First-principles data

| Compound | System | Theory | Average tungsten–chlorine bond length [Å] | Average W–OH bond length [Å] | Mean tungsten–oxygen distance for inner-sphere water ligands [Å] | nHB donated to outer-shell waters | Total number of HBs accepted from the outer solvating waters |
|---|---|---|---|---|---|---|---|
| [WCl(OH)3(H2O)2] in aqueous solution | octahedral, triplet | B3LYP-D4/C-PCM with 12 explicit outer waters | 2.432 | 1.977 | 2.200 | 5 | 4 |